MgZrN₂ [I4₁/amd, No. 141] by r2SCAN -> net magnetic moment μ 0.00 μ_B/atom
Rb₂VCl₄ [I4/mmm, No. 139] by r²SCAN+rVV10 -> D_calc 3.11 g cm⁻³, energy above the lowest-energy combination of other phases 16 meV/atom, atomisation energy per atom 3.79 eV atom⁻¹
BaSnN2 [P212121], no spin by r2SCAN -> calculated minimum vertical gap between the valence and conduction bands 2.04 eV
CaBePN₃ [Pna2₁, No. 33] by r2SCAN -> volume per atom 9.9 Å3/atom
In₁₇Mo₄S₃₂ [Cmm2, No. 35] by r2SCAN -> calculated minimum vertical gap between the valence and conduction bands 0.39 eV
RaBaPb [Pnma] by r²SCAN+rVV10 -> bulk elastic modulus 21 GPa
La₂MgCoO₆ [P2₁/c, No. 14] by r²SCAN+U -> volume per atom 12.0 Å3/atom
NaFeTc₂O₆ [R3, No. 146] by r²SCAN+U -> calculated bandgap energy 1.19 eV
CuTe₂Cl [P2₁/c, No. 14] by r²SCAN+rVV10 -> bulk elastic modulus 23 GPa
K2NiBr3Cl [Immm], double counting: following, kelvin: 600 by PBEsol+DMFT at 600 K -> magnetic-ion PDOS normalized to the total DOS at the poorer DMFT gap edge (0 when the gap is absent or determined by a wide band) 54 %
Fe₅Be₂P [I4/mcm, No. 140], double counting: fixed, kelvin: 1200 by PBEsol+DMFT at 1200 K with a fixed double counting -> magnetic-ion PDOS normalized to the total DOS at the poorer DMFT gap edge (0 when the gap is absent or determined by a wide band) 0.0 %
AgVP2S6 [P2/c] by r²SCAN+rVV10 -> net magnetic moment μ 0.00 μ_B/atom
Na₂PdAs₂ [P2₁/c, No. 14] by r2SCAN -> volume per atom 20.1 Å3/atom
Li3NiSbO5 [C2/m] by the learned potential PET-OMATPES, at its own relaxed structure and not DFT's -> V0 (MLIP-relaxed structure) 9.42 Å3/atom, ML-potential energy of formation for structures optimised with the same potential -1.823 eV atom⁻¹, MLIP energy above competing phases (MLIP-relaxed structures) 67 meV/atom
LiMn₂Cl₆ [Fdd2, No. 43] by r²SCAN+U -> net magnetic moment μ 1.00 μ_B/atom
BaPbTi2O6 [P4mm] by r2SCAN -> G-modulus 56 GPa, Young's modulus 138 GPa
CsSnI₃ (cesium tin iodide) [Pnma, No. 62] by HSE06 -> calculated minimum vertical gap between the valence and conduction bands 1.08 eV
Chevrel-phase PbMo₆Se₈ by r2SCAN -> calculated bandgap energy 0.00 eV; vs measured: band gap 0 eV (Chevrel phase, a metal, no gap)
CeNb₂O₆ [Cmmm, No. 65] by r2SCAN -> formation energy -3.16 eV atom⁻¹
Nb2CoNiSn2 [P-4m2] by r2SCAN -> D_calc 8.52 g cm⁻³, energy above the lowest-energy combination of other phases 49 meV/atom, atomisation energy per atom 5.04 eV atom⁻¹, DOS(EF) 0.63 per eV per atom
CsZnAlAs₂ [I4̄m2, No. 119] by r²SCAN+rVV10 -> D_calc 4.87 g cm⁻³, energy above the lowest-energy combination of other phases -59 meV/atom, atomisation energy per atom 3.11 eV atom⁻¹
Ba₂NiWO₆ (barium nickel tungstate) [R3̄m, No. 166] by r2SCAN -> net magnetic moment μ 0.20 μ_B/atom
FeNiSi₂ [P2₁, No. 4] by PBE -> formation energy -0.53 eV atom⁻¹
CuMoCl₄ [P1̄, No. 2] by r²SCAN+rVV10 -> volume per atom 20.9 Å3/atom